ZrMoO5 (space group Pm, no. 6); PBEsol; lattice constant a 3.922 Å; lattice constant b 3.763 Å; lattice constant c 6.477 Å; density 4.683 g/cm³; mean distance to the nearest neighbour 1.880 Å; β of the conventional cell 97.59 °
TiTaSiGe (space group Pmmm), -1% biaxial strain in the (001) plane; PBE; lattice constant a 3.575 Å; lattice constant b 4.618 Å; lattice constant c 7.649 Å; density 8.666 g/cm³; mean distance to the nearest neighbour 2.603 Å; shortest distance from Ti to its first shell of neighbours 2.586 Å
Ag2CoV2O7 (space group P-421m); PBE+U; lattice constant a 8.541 Å; lattice constant c 5.227 Å
BaPbHf2O6 (space group P4/mmm, no. 123), +0.75% biaxial strain in the (110) plane; PBEsol; lattice constant a 4.136 Å; lattice constant c 8.321 Å; density 9.303 g/cm³; mean distance to the nearest neighbour 2.236 Å; shortest distance from Pb to its first shell of neighbours 2.906 Å; longest distance from Pb to its first shell of neighbours 2.944 Å
Ga5As3Sb2 (space group R3m, no. 160), +0.5% biaxial strain in the (0001) plane; PBE; lattice constant a 4.225 Å; lattice constant c 51.34 Å; density 5.128 g/cm³; mean distance to the nearest neighbour 2.531 Å; shortest distance from As to its first shell of neighbours 2.485 Å; longest distance from As to its first shell of neighbours 2.559 Å
Fe2Co2N (space group P4/mmm, no. 123), -2.4% biaxial strain in the (001) plane; PBE; lattice constant a 3.693 Å; lattice constant c 3.742 Å; density 7.924 g/cm³; mean distance to the nearest neighbour 2.004 Å; shortest distance from Co to its first shell of neighbours 1.871 Å; longest distance from Co to its first shell of neighbours 2.629 Å
CuAu-ordered AlInAs2, +1.2% biaxial strain in the (001) plane; PBEsol; lattice constant a 4.208 Å; lattice constant c 5.796 Å; density 4.719 g/cm³; mean distance to the nearest neighbour 2.522 Å; shortest distance from As to its first shell of neighbours 2.487 Å; longest distance from As to its first shell of neighbours 2.626 Å
CrMoO6 (space group Amm2), at 6 GPa; PBE (remark: doubtful); lattice constant a 6.921 Å; lattice constant b 5.509 Å; lattice constant c 5.566 Å; density 3.817 g/cm³; mean distance to the nearest neighbour 1.691 Å; mean distance from the Cr site to its 6 nearest neighbours 1.901 Å